Computed values

* tetragonal RhLi2Ga (No. 123): r2SCAN D(E) averaged from about 0.2 eV below to about 0.2 eV above E_F 0.351 states/eV per atom, Fermi-surface average of v_F 6.021 10⁵ m/s, ħω_p (directional average) 5.582 eV, ab-plane unscreened plasma frequency 5.905 eV, intraband plasma frequency ω_p (E ∥ c) 4.872 eV, ρ_0λ averaged over transport directions 11.25 10⁻¹⁶ Ω m²
* MnP-type vanadium(II) sulfide, +0.5% biaxial strain in the (001) plane: r2SCAN D(E) averaged from about 0.2 eV below to about 0.2 eV above E_F 0.888 states/eV per atom, E_strained − E_unstrained 0.625 meV/atom, half-trace of the in-plane stress tensor (compression negative) 1.241 GPa
* rhombohedral ZnSiAs2 (zinc silicon diarsenide) (No. 160), +2% biaxial strain in the (11-20) plane: optB88-vdW D(E) averaged from about 0.2 eV below to about 0.2 eV above E_F 0.169 states/eV per atom, Fermi-surface average of v_F 4.090 10⁵ m/s, E_strained − E_unstrained 5.657 meV/atom, half-trace of the in-plane stress tensor (compression negative) 1.939 GPa
* GaP (P63/mmc), at 2 GPa: PBEsol D(E) averaged from about 0.2 eV below to about 0.2 eV above E_F 0.356 states/eV per atom, Fermi-surface average of v_F 7.747 10⁵ m/s
* LaFe2Ge2 (I4/mmm), +1.6% uniaxial strain along [100], other dimensions held: HSE06 D(E) averaged from about 0.2 eV below to about 0.2 eV above E_F 0.324 states/eV per atom, E_strained − E_unstrained 3.494 meV/atom, uniaxial stress σ (positive in tension) 4.089 GPa
* tetragonal LiZrIn6 (No. 123): r2SCAN D(E) averaged from about 0.2 eV below to about 0.2 eV above E_F 0.356 states/eV per atom
* LaScSe2 (R3m): r2SCAN D(E) averaged from about 0.2 eV below to about 0.2 eV above E_F 0.386 states/eV per atom, Fermi-surface average of v_F 3.095 10⁵ m/s, ħω_p (directional average) 2.145 eV, ρ_0λ averaged over transport directions 40.85 10⁻¹⁶ Ω m², basal-plane ρλ 35.48 10⁻¹⁶ Ω m², ρλ along the c-axis 58.58 10⁻¹⁶ Ω m²
* cubic Zr2WAu (No. 225): SCAN D(E) averaged from about 0.2 eV below to about 0.2 eV above E_F 0.762 states/eV per atom, Fermi-surface average of v_F 4.315 10⁵ m/s